First-principles data

PBE0-D3(BJ) gives the gas-phase reaction AlMeCl2(PH3) → AlMeCl2 + PH3 a r(Al-P), leaving ligand, reactant geometry of 2.517 Å, a total WMBO to the leaving ligand of 0.51, a relaxed force constant (1/compliance constant) of the scissile bond of 63 N/m, a q_Bader(LG), reactant (LG = leaving group) of 0.04 e and an electronic bond dissociation energy without fragment relaxation of 100 kJ mol⁻¹.